Q: What does r2SCAN give for missing O atom near the interface of amorphous ZrO2 with amorphous SiO2 (4.1 Å into the amorphous SiO2 from interface 2, at a site bonded to 2 Si) (remark: one site in one model; not converged with the cell's size; the same calculation in HSE06 missed its lab check)?
A: The E(+2/0) − EV, with EV of amorphous ZrO2 is 1.44 eV.

Q: What does r2SCAN give for oxygen vacancy with incorporated nitrogen near the interface between amorphous ZrO2 and the amorphous Al2O3 beneath it (0.1 Å into the amorphous Al2O3 from interface 1) (remark: one site in one model; the defect moves or rebonds away from this site; includes a wider rearrangement of the stack; an unsure charge correction; its depth differs with its charge; the same calculation in HSE06 missed its lab check)?
A: The E(+5/+2) − EV, with EV of amorphous ZrO2 is 0.89 eV.